RPA@r²SCAN predicts that cubic LiZrIrSn (No. 216) has a formation energy of -0.84 eV atom⁻¹. r2SCAN gives monoclinic PdTa2S4Se2 (No. 12) (remark: doubtful: it includes the strain energy of another functional's geometry) a formation energy of -0.93 eV atom⁻¹. HSE06 gives AgZnScSe3 (Cm) a formation energy of -1.04 eV atom⁻¹. AM05 predicts that tetragonal ordered Hg0.25Cd0.75Te (No. 121) (remark: doubtful: it includes the strain energy of another functional's geometry) has a formation energy of -0.35 eV atom⁻¹. WC predicts that hexagonal WTi2C2Si (No. 194) has a formation energy of -0.64 eV atom⁻¹. PET-OMat-S (machine-learned potential) predicts that orthorhombic Ba2Rh2Zn (No. 71) has a formation energy of -0.24 eV atom⁻¹. PET-OMat-S (machine-learned potential) predicts that KAg3ZrSe4 (P-43m) has a formation energy of -0.76 eV atom⁻¹. optB88-vdW predicts that hexagonal Na2AgAuTe2 (No. 187) has a formation energy of -0.50 eV atom⁻¹. MS2 gives trigonal NaTl2GaF6 (No. 164) (remark: doubtful: it includes the strain energy of another functional's geometry) a formation energy of -2.19 eV atom⁻¹. HSE06 predicts that hexagonal Zr4SbC2As (No. 187) has a formation energy of -1.05 eV atom⁻¹. rVV10 predicts that hexagonal TiNiCuAl (No. 186) has a formation energy of -0.40 eV atom⁻¹. AM05 gives MoRh5 (P-62m) (remark: doubtful: it includes the strain energy of another functional's geometry) a formation energy of -0.17 eV atom⁻¹.